Simulation summary

Crystal & Symmetry & System & Theory & Calculated bandgap [eV] \\
\hline
Zn$_{2}$HgMgTe$_{4}$ & P3m1, no. 156 & (11$\bar{2}$0) surface, thickness t = 11.0 Å & DFT (LDA) & 1.23 \\
Ba4PtP & - & (001) film, about 10 Å thick (on the ordered crystal's own axes), with Pd for the outermost Pt & HSEsol & 0.00 \\